{"compound": "Al2O3 (aluminium oxide)", "space_group": "#167", "system": "decohesion at a (01-12) layer of interstitial hydrogen atoms, corundum lattice, H sheet concentration 8.2 at./nm² (2 per primitive surface unit cell), cell neutral overall, parted between atomic planes initially 1.35 Å apart, both halves ending in O", "method": "r2SCAN meta-GGA", "remark": "not checked against measurements", "change in the rigid work of separation per H atom (from the pure crystal's) [eV]": -0.89, "peak traction (in rigid separation) [GPa]": 33.6, "relative change in the peak traction (from the pure crystal's) [%]": -22.0}
{"compound": "wurtzite AlN:Zr with 6.25% cation-site substitution and 2.08% of cation sites vacant for charge compensation", "system": "(0001) monodomain film, in-plane biaxial strain -2%, a single quasi-random Al44Zr3N48 configuration", "method": "DFT-LDA", "remark": "the same calculation in r2SCAN+rVV10 missed its lab check", "piezoelectric constant d33,f of a clamped film (along its normal) [pm/V]": 6.37}
{"compound": "amorphous SiO2 bearing 4.1 OH groups per square nanometer", "system": "C atom (in a molecule with no bond to the surface; bonded to 3 H and C; one of 2 alike) of intact adsorbed acetone, coverage 0.69 × 10¹⁴ cm⁻²", "method": "HSE06 ΔSCF on r2SCAN+rVV10 geometries", "remark": "its lab check passed, but had no case like this; one small patch, and a learned potential made the glass; the surface is metastable, as it has a lower form; at best metastable, as a reacted form is lower", "core-level C 1s binding energy (from the vacuum level of the adsorbate-free surface, calibrated to one measured line) [eV]": 291.07}
{"compound": "the gas-phase dissociative electron attachment e⁻ + GaOCl → GaO⁻ + Cl", "method": "PBE0-D3(BJ)//ωB97X-D3(BJ)", "remark": "not checked against measurements", "thermochemical threshold energy at 0 K [eV]": 1.23}
{"compound": "gaseous FeI(CO)4", "system": "name: tetracarbonyliodoiron", "method": "PBE0-D3(BJ)//ωB97X-D3(BJ)", "remark": "not checked against measurements; the double hybrid and the other functionals disagree; probably a little low, as the bonds to iodine come out too short", "vertical electron affinity [eV]": 1.92, "anion vertical detachment energy [eV]": 3.37}
{"compound": "pristine Si(100) with tilted dimers in a p(2×2) arrangement", "system": "reaction GeH4 → GeH3* + H*, A = 1.18 nm² per cell", "method": "rev-vdW-DF2//r2SCAN+rVV10", "remark": "not checked against measurements", "reaction energy (from the separated reactants to the adsorbed products) [eV]": -2.14}
{"compound": "bare Mo(110)", "system": "H2O adsorbed on a full inhibitor layer of 3-hexyne (bound by hexyne → C6H9* + ½ H2; 3.3 per nm²), 1.54 nm² cell", "method": "transition-state theory on rev-vdW-DF2//r2SCAN+rVV10", "remark": "r2SCAN+rVV10 missed its lab check on layers' densities and losses", "log10 of the rate constant of molecular desorption in s⁻¹ (150 °C)": 12.8}
{"compound": "Ir(CH2CHCH2)(CO)3 + SiH2Cl2 → IrCl(CO)3 + SiH2ClCH2CHCH2 TS (ligand exchange, gas phase)", "system": "singlet-state reaction", "method": "ωB97X-D3(BJ)", "magnitude of the imaginary frequency [cm-1]": 91, "total Hirshfeld charge on the first reactant's atoms [e]": 0.54}
{"compound": "gaseous MoHF", "system": "name: fluorohydridomolybdenum", "method": "ωB97X-D3(BJ)", "Hirshfeld charge on the Mo atom [e]": 0.47, "Hirshfeld charge on the H atom [e]": -0.17, "Hirshfeld charge on the F atom [e]": -0.30, "Hirshfeld spin population on the Mo atom": 3.88, "Hirshfeld spin population on the H atom": 0.02, "Hirshfeld spin population on the F atom": 0.11}
{"compound": "a free-standing (111) film of 5 cation layers cut from rhombohedral (R3) HfO2", "system": "indexed on a 5.1 × 5.1 × 5.1 Å cell, with 4 H2O taken up on each face per 44 Å² cell, faces named by its polarization as cut", "method": "r2SCAN on r2SCAN+rVV10 geometries", "remark": "not checked against measurements; the film left that phase as it relaxed, and what it became depends on the search", "excess energy per surface area (mean of both faces, relative to the crystal and free H2O at 0 K) [J/m²]": -0.651, "energy relative to the bulk monoclinic (P21/c) phase and free H2O at 0 K [meV per cation]": 24.7}
{"compound": "Cu (copper)", "space_group": "#225", "system": "Cu-site Pd at the (111) ISF", "method": "PBEsol on r2SCAN geometries", "remark": "not checked against measurements", "segregation energy (on the site nearest the fault plane, negative if bound) [eV]": 0.006, "segregation energy (on the lowest site near the fault, negative if bound) [eV]": -0.004}
{"compound": "amorphous In-Zn-O with In:Zn = 2:1", "system": "In atom (with a share of the trapped electrons; neighbours O at 2.09, 2.20 and 2.33 Å; nearest metal In at 3.11 Å; 2.05 Å from the defect) at an O vacancy holding one H (charge -1; as H on metal; the missing O was bonded to 3 In; nearest metals In at 2.0 Å, In at 2.0 Å, In at 2.2 Å, In at 3.3 Å and In at 3.8 Å)", "method": "HSE06 on r2SCAN geometries", "remark": "such values missed their lab check, which had only other elements; a learned potential made the glass; the structure isn't a minimum in HSE06; it may ionize in a larger cell; metals trap two of the electrons, and in HSE06 such forms are almost never as stable as charge +1; includes a lasting rearrangement of the glass", "quadrupole coupling C_Q of ¹¹⁵In [MHz]": -376, "field-gradient asymmetry η": 0.39}
{"compound": "gas-phase abstraction Ni(tmeda)Cl2 + SiH3 → Ni(tmeda)Cl + SiH3Cl", "system": "tmeda: tetramethylethylenediamine", "method": "ωB97X-D3(BJ)", "Ni-Cl distance (reacting bond in the first reactant) [Å]": 2.21, "Ni-Cl Mayer bond order (reacting bond in the first reactant)": 0.83, "Hirshfeld charge on the Ni in the first reactant [e]": 0.28}
{"compound": "gas-phase silylation Ir(CH2CHCHCH2)Cp + SiH4 → Ir(CH2CHCHCH2)(SiH3) + CpH", "method": "PW6B95-D3(BJ)//ωB97X-D3(BJ)", "remark": "not checked against measurements", "reaction enthalpy at 298 K [kJ/mol]": 204.5}
{"compound": "gaseous BMe(PH3)", "system": "name: methyl(phosphine)boron", "method": "r2SCAN-D4//ωB97X-D3(BJ)", "remark": "not checked against measurements", "anion vertical detachment energy [eV]": 0.32}
{"compound": "hawleyite (cadmium(II) sulfide)", "system": "W substitutional on Cd (WCd)", "method": "r2SCAN with HSE06 band edges", "remark": "an unsure finite-size correction; a charge may not be stable", "zero phonon line (electron capture at charge +3) [eV]": 1.76, "relaxation energy (electron capture at charge +3) [eV]": 0.39, "mean phonon energy (electron capture at charge +3) [meV]": 33, "lower bound on the Huang Rhys factor (electron capture at charge +3)": 12.0, "classical barrier to nonradiative capture (electron capture at charge +3) [eV]": 1.21, "emission width at 300 K (electron capture at charge +3) [eV]": 0.36}